Computed values

Pd7Pb [#225], at 8 GPa / r²SCAN / lattice constant a: 7.861 Å / density: 13.02 g/cm³ / mean distance to the nearest neighbour: 2.779 Å / shortest distance from Pb to its first shell of neighbours: 2.779 Å / longest distance from Pb to its first shell of neighbours: 2.779 Å / change in volume: -4.232 %
NbW3Se6Te2 [P-6m2], +0.8% uniaxial strain along [1-100] / r2SCAN+D3(BJ) / lattice constant a: 3.370 Å / lattice constant c: 26.97 Å / density: 8.649 g/cm³ / mean distance to the nearest neighbour: 2.596 Å / shortest distance from Se to its first shell of neighbours: 2.540 Å / longest distance from Se to its first shell of neighbours: 2.549 Å
SrMg3PbN4 [P1], Cm order with 36% unlike pairs / HSE06 / lattice constant a: 12.38 Å / lattice constant b: 3.487 Å / lattice constant c: 8.745 Å / density: 5.368 g/cm³ / mean distance to the nearest neighbour: 2.144 Å
Sn4Zn2S3Se3 [#12], at 6 GPa / r²SCAN / lattice constant a: 20.49 Å / lattice constant b: 3.897 Å / lattice constant c: 6.763 Å / density: 6.116 g/cm³ / mean distance to the nearest neighbour: 2.703 Å